{"formula": "rhombohedral CdGeN₂", "sg": "R-3m", "xc": "PBEsol", "elastic stiffness c44 [GPa]": -14.46}
{"formula": "tetragonal In₃CuSb₂Te₂", "sg": "P-4m2", "case": "uniaxial strain ε = -2% along [100]", "xc": "HSE06", "theoretical bandgap energy [eV]": 0.49}
{"formula": "triclinic TiBrCl₂", "sg": "P1", "xc": "HSE06+D3(BJ)", "largest local spin magnetic moment μ_spin [μ_B]": 0.879}
{"formula": "Tl3VO4", "sg": "Imm2", "case": "-0.75% uniaxial strain along [100]", "xc": "r2SCAN", "V/N [Å^3/atom]": 19.6}
{"formula": "tetragonal Al₂Se₂Te", "sg": "I4₁md", "case": "uniaxial strain ε = -4.5% along [100]", "xc": "r2SCAN", "V/N [Å^3/atom]": 28.1}
{"formula": "cubic RhYTe", "sg": "F-43m", "xc": "SevenNet-0 (machine-learned potential)", "polycrystalline shear modulus in the Voigt-Reuss-Hill approximation [GPa]": 24.90, "E_Hill [GPa]": 69.44, "elastic stiffness c11 [GPa]": 153.6, "elastic stiffness c12 [GPa]": 87.32, "elastic stiffness c44 [GPa]": 20.53, "Poisson's ratio from the Hill-averaged bulk and shear moduli": 0.394}
{"formula": "rhombohedral SnHf₂N", "sg": "R3m", "xc": "r2SCAN+D3(BJ)", "near-Fermi-level density of states (DOS, window half-width ≈ 0.2 eV) [states/eV per atom]": 0.337, "Fermi-surface average of vF [10⁵ m/s]": 6.957, "Drude plasma energy ħω_p averaged over directions [eV]": 5.313, "Drude ħω_p (ab-plane component) [eV]": 6.103, "intraband plasma frequency ωp (E ∥ c) [eV]": 3.194, "bulk resistivity × MFP, directional mean [10⁻¹⁶ Ω m²]": 13.25}
{"formula": "tetragonal Al₄Zn₃Ba", "sg": "P4/mmm", "xc": "r2SCAN", "formation energy [eV per atom]": -0.18}
{"formula": "trigonal Ga₂In₂PSb₃", "sg": "P3m1", "xc": "r2SCAN", "remark": "without LO-TO splitting", "highest phonon wavenumber at q = 0 (without LO–TO splitting) [1/cm]": 311}
{"formula": "hexagonal PdHfGe", "sg": "P-6m2", "xc": "LDA", "near-Fermi-level density of states (DOS, window half-width ≈ 0.2 eV) [states/eV per atom]": 0.375, "Fermi-surface average of vF [10⁵ m/s]": 5.574}
{"formula": "Sr2BeP2", "sg": "Cmc21", "xc": "PET-OMat-S (machine-learned potential)", "formation energy [eV per atom]": -0.90}
{"formula": "tetragonal PbCdS₂", "sg": "P4/mmm", "xc": "MACE-MPA-0 (machine-learned potential)", "ω_max(Γ) of the simulation cell [1/cm]": 173.4, "mixing energy relative to PbS and CdS in the Fm-3m structure [meV/atom]": 63.90}